formula, space group, method, result
triclinic GaAgI3Br, No. 1, r²SCAN, r2SCAN gap without the coupling 2.80 eV
triclinic RhNiCo4, No. 2, r²SCAN, resistivity times mean free path along worst axis 10.2 ×10⁻¹⁶ Ω m²; spin polarisation of current 49 %
monoclinic ordered Ga0.125Al0.875N, No. 8, r²SCAN, electron effective mass 0.31 m_e
calcium ferrite-type In2SrO4, -, r²SCAN, mean Bader charge (Sr) 1.59 e; mean Bader charge (In) 1.91 e; mean Bader charge (O) -1.35 e
tetragonal ZnNi4Ca2P3, No. 115, r²SCAN, states at the Fermi level 0.53 per eV per atom
tetragonal MnRb2HCl6, No. 139, HSE06, sizes of the largest moments within atomic spheres (Mn) 3.73 μB
monoclinic TaCrMg2N4, No. 10, HSE06, calculated least direct gap 1.66 eV; calculated band gap with spin-orbit coupling 1.64 eV
Hf(CN2)2, Pbcn, r2SCAN shifted to the HSE06 gap, onset of direct absorption at 1 per μm 4.11 eV; calculated onset above band gap 0.25 eV; onset of direct absorption at 10 per μm 4.20 eV; direct absorption at 589 nm 0.00 per μm; efficiency of an ideal solar cell 0.5 μm thick by direct absorption 0.0 %
rhombohedral MnLiCl3, No. 148, r2SCAN+U shifted to the HSE06 gap, onset of direct absorption at 1 per μm 5.53 eV; calculated onset above band gap 0.31 eV; onset of direct absorption at 10 per μm 6.44 eV; direct absorption at 589 nm 0.00 per μm; efficiency of an ideal solar cell 0.5 μm thick by direct absorption 0.0 %
K2HfSi3O9, P63/m, HSE06, calculated band gap 6.66 eV
monoclinic Tl5CmS4, No. 12, r2SCAN+rVV10 shifted to the HSE06 gap, refractive index at 589 nm (at 23° from a) 3.66; refractive index at 589 nm (along b) 4.06; refractive index at 589 nm (at 45° from c) 4.19
Ta5Nb6Rh, Cmmm, r²SCAN, "electrons per atom (filled shells, Ta 5d) 4.0; band centre from the Fermi level (filled shells, Ta 5d) -1.73 eV; electrons per atom (filled shells, Nb 4d) 4.3; band centre from the Fermi level (filled shells, Nb 4d) -1.89 eV; electrons per atom (filled shells, Rh 4d) 8.1; band centre from the Fermi level (filled shells, Rh 4d) -3.15 eV"